{"formula": "amorphous In-Ga oxide (In:Ga = 3:1)", "case": "O atom (bonded to 3 In and 1 Ga at 1.96 to 2.44 Å), defect-free, quenched sample 7", "xc": "r2SCAN meta-GGA", "remark": "such values missed their lab check; a learned potential made the glass", "quadrupole coupling C_Q of ¹⁷O [MHz]": -3.21, "field-gradient asymmetry η": 0.06}
{"formula": "monoclinic ZrO2", "case": "Sr-for-Zr substitution (Sr_Zr), charge -1, spin 1/2, about C1 symmetry, nucleus: Sr with 7 O at 2.29 to 2.49 Å, part of the defect, 2.38 Å from the atom with the most spin", "xc": "HSE06 hybrid DFT", "remark": "this charge is never the stable one; the isotropic part lacks core polarization", "principal ⁸⁷Sr hyperfine value (smallest in size) [MHz]": -11.4, "principal ⁸⁷Sr hyperfine value (middle in size) [MHz]": -11.5, "principal ⁸⁷Sr hyperfine value (largest in size) [MHz]": -27.2}